transition-state theory on r²SCAN+rVV10 (no better than guessing on published processes) run on amorphous MoO3 surface (4.1 OH nm⁻²) representing the native oxide on Mo relative to the amorphous SiO2 surface (4.1 OH nm⁻²), initial uptake of HfCl4 after the inhibitor acetic acid (100 Pa; a layer with a one-molecule gap in each cell wherever it stays), 10 Pa precursor partial pressure (remark: this method missed its lab check on sticking probabilities; first steps on ideal surfaces, not a film's selectivity; one patch of a glass that a learned potential made; the slab has a lower form; this approach missed its lab check on selectivity; uptake on SiO2 may be too low; uptake on oxidised Mo is rough) finished: orders of magnitude in uptake-rate ratio, oxidized Mo over SiO2, at 150 °C = 0.0, orders of magnitude in uptake-rate ratio, oxidized Mo over SiO2, at 250 °C = 0.2